Calculated properties

Compound; Space group; System; Method; Mean transverse strain [%]
Sc2TiZnN; P4/mmm, no. 123; ε_[001] = -4.5%, uniaxial; DFT-r2SCAN; 1.081
Mg2InSbO6; R3, no. 146; ε_[0001] = -2%, uniaxial; DFT-HSE06; 0.492
YCo3; R-3m, no. 166; ε_[0001] = +1.6%, uniaxial; DFT-PBEsol; -0.522
6H-Ba4Ta2O9; P6_3/m, no. 176; ε_[1-100] = -2.4%, uniaxial; DFT-r2SCAN; 0.820
Hf4MnRh3; P4/mmm, no. 123; ε_[110] = +0.8%, uniaxial; DFT-r2SCAN; -0.259
ZrMnZn3Hg; R3m; +2.4% uniaxial strain along [0001]; DFT-PBEsol; -0.551
SrCoPdO6; P-31m, no. 162; ε_[0001] = -2%, uniaxial; DFT-r2SCAN; 0.482
LaYSbBi; R3m; -1% uniaxial strain along [11-20]; DFT-r2SCAN; 0.297
BaCa3Rh6Cu2; R3m; -2.4% uniaxial strain along [0001]; DFT-r2SCAN; 0.646
RbIBr2; R-3m; -1.2% uniaxial strain along [0001]; DFT-HSE06; 0.623
Cd6S2SeTe3; P3m1, no. 156; ε_[0001] = -1%, uniaxial; DFT-HSE06; 0.307
Hg3ZnS2Se2; P3m1; +1% uniaxial strain along [1-100]; DFT-r2SCAN; -0.369